First-principles data

Within ωB97M-V//PBE0-D3(BJ), the gas-phase reaction Co(CO)2(NO)(CNMe) → Co(CO)2(NO) + CNMe (CNMe: methyl isocyanide) (remark: this method missed its lab check; the functionals disagree widely; spin-contaminated) is found to have a bond-breaking enthalpy at 298 K of 133.2 kJ mol⁻¹, a Gibbs free energy of reaction at 298 K and 1 bar of 88 kJ mol⁻¹, a Gibbs free energy of reaction at 500 K and 1 bar of 55 kJ mol⁻¹ and a Gibbs free energy of reaction at 700 K and 1 bar of 22 kJ mol⁻¹.

Within ωB97M(2)//PBE0-D3(BJ), the gas-phase reaction TiCl2(OH)2 → TiCl2(OH) + OH (remark: not checked against measurements) is found to have a bond-breaking enthalpy at 298 K of 429.7 kJ mol⁻¹.

Within PBE0-D3(BJ), the gas-phase reaction Ta(CH2Ph)Cl4 → TaCl4 + CH2Ph is found to have a bond-breaking enthalpy at 298 K of 184.3 kJ mol⁻¹ and a ΔS_rxn at 298 K and 1 bar of 198 J/(mol K).

the gas-phase reaction Si(GeH3)F3 → SiF3 + GeH3 was studied in CCSD(T)//PBE0-D3(BJ), where its bond-breaking enthalpy at 298 K equals 333.1 kJ mol⁻¹.

Within CCSD(T)//PBE0-D3(BJ), the gas-phase reaction SbMe2(iPr) → SbMe2 + iPr is found to have a bond-breaking enthalpy at 298 K of 229.5 kJ mol⁻¹.

Within r2SCAN-D4//PBE0-D3(BJ), the gas-phase reaction B(iBu)3 → B(iBu)2 + iBu (remark: not checked against measurements) is found to have a bond-breaking enthalpy at 298 K of 378.7 kJ mol⁻¹.

Within ωB97M-V//PBE0-D3(BJ), the gas-phase reaction Ta(OMe)5 → Ta(OMe)4 + OMe (remark: not checked against measurements) is found to have a bond-breaking enthalpy at 298 K of 421.5 kJ mol⁻¹, a Gibbs free energy of reaction at 298 K and 1 bar of 365 kJ mol⁻¹, a Gibbs free energy of reaction at 500 K and 1 bar of 327 kJ mol⁻¹ and a Gibbs free energy of reaction at 700 K and 1 bar of 291 kJ mol⁻¹.

the gas-phase reaction Li(OMe) → Li + OMe was studied in CCSD(T)//PBE0-D3(BJ) (remark: not checked against measurements), where its bond-breaking enthalpy at 298 K equals 378.0 kJ mol⁻¹.

Within r2SCAN-D4//PBE0-D3(BJ), the gas-phase reaction LaCl2(OiPr) → LaCl2 + OiPr (remark: not checked against measurements) is found to have a bond-breaking enthalpy at 298 K of 475.5 kJ mol⁻¹.

the gas-phase reaction WO2Br2 → WO2Br + Br was studied in r2SCAN-D4//PBE0-D3(BJ), where its bond-breaking enthalpy at 298 K equals 392.7 kJ mol⁻¹.

the gas-phase reaction Mg(iPr)2 → Mg(iPr) + iPr was studied in CCSD(T)//PBE0-D3(BJ) (remark: not checked against measurements), where its bond-breaking enthalpy at 298 K equals 210.7 kJ mol⁻¹.

the gas-phase reaction TiHCl3 → TiHCl2 + Cl was studied in PBE0-D3(BJ), where its bond-breaking enthalpy at 298 K equals 402.4 kJ mol⁻¹ and its ΔS_rxn at 298 K and 1 bar equals 145 J/(mol K).

the gas-phase reaction BH2(vinyl) → BH2 + vinyl was studied in ωB97M-V//PBE0-D3(BJ) (remark: not checked against measurements), where its bond-breaking enthalpy at 298 K equals 497.0 kJ mol⁻¹, its Gibbs free energy of reaction at 298 K and 1 bar equals 449 kJ mol⁻¹, its Gibbs free energy of reaction at 500 K and 1 bar equals 415 kJ mol⁻¹ and its Gibbs free energy of reaction at 700 K and 1 bar equals 381 kJ mol⁻¹.

the gas-phase reaction IrCp(C4H6) → IrCp + butadiene (C4H6: butadiene) was studied in ωB97M-V//PBE0-D3(BJ) (remark: not checked against measurements), where its bond-breaking enthalpy at 298 K equals 450.8 kJ mol⁻¹, its Gibbs free energy of reaction at 298 K and 1 bar equals 388 kJ mol⁻¹, its Gibbs free energy of reaction at 500 K and 1 bar equals 344 kJ mol⁻¹ and its Gibbs free energy of reaction at 700 K and 1 bar equals 302 kJ mol⁻¹.

Within ωB97M(2)//PBE0-D3(BJ), the gas-phase reaction ScEt3 → ScEt2 + Et (remark: not checked against measurements) is found to have a bond-breaking enthalpy at 298 K of 284.6 kJ mol⁻¹.

Within CCSD(T)//PBE0-D3(BJ), the gas-phase reaction Cu(nacnac)(SMe2) → Cu(nacnac) + Me2S (nacnac: N,N'-dimethyl-2,4-pentanediiminato) is found to have a bond-breaking enthalpy at 298 K of 89.5 kJ mol⁻¹.

Within ωB97M(2)//PBE0-D3(BJ), the gas-phase reaction SiMe(OMe)3 → Si(OMe)3 + Me is found to have a bond-breaking enthalpy at 298 K of 412.1 kJ mol⁻¹.

Within CCSD(T)//PBE0-D3(BJ), the gas-phase reaction V(iBu)Cl3 → VCl3 + iBu (remark: the program warned about an electronic state) is found to have a bond-breaking enthalpy at 298 K of 208.5 kJ mol⁻¹.

the gas-phase reaction FeF → Fe + F was studied in r2SCAN-D4//PBE0-D3(BJ) (remark: a ground state's spin is unsure), where its bond-breaking enthalpy at 298 K equals 491.5 kJ mol⁻¹.

Within ωB97M-V//PBE0-D3(BJ), the gas-phase reaction IrF → Ir + F (remark: not checked against measurements; unsure, as CCSD(T) disagrees; spin-orbit coupling is treated only roughly) is found to have a bond-breaking enthalpy at 298 K of 378.2 kJ mol⁻¹, a Gibbs free energy of reaction at 298 K and 1 bar of 347 kJ mol⁻¹, a Gibbs free energy of reaction at 500 K and 1 bar of 325 kJ mol⁻¹ and a Gibbs free energy of reaction at 700 K and 1 bar of 302 kJ mol⁻¹.

Within r2SCAN-D4//PBE0-D3(BJ), the gas-phase reaction BF2Cl → BFCl + F (remark: not checked against measurements) is found to have a bond-breaking enthalpy at 298 K of 684.6 kJ mol⁻¹.

the gas-phase reaction VMe4 → VMe3 + Me was studied in PBE0-D3(BJ), where its bond-breaking enthalpy at 298 K equals 212.8 kJ mol⁻¹ and its ΔS_rxn at 298 K and 1 bar equals 162 J/(mol K).

Within PBE0-D3(BJ), the gas-phase reaction YCl2 → YCl + Cl (remark: not checked against measurements) is found to have a bond-breaking enthalpy at 298 K of 493.7 kJ mol⁻¹ and a ΔS_rxn at 298 K and 1 bar of 100 J/(mol K).

Within r2SCAN-D4//PBE0-D3(BJ), the gas-phase reaction GeF4(SMe2) → GeF4 + Me2S (remark: not checked against measurements) is found to have a bond-breaking enthalpy at 298 K of 54.0 kJ mol⁻¹.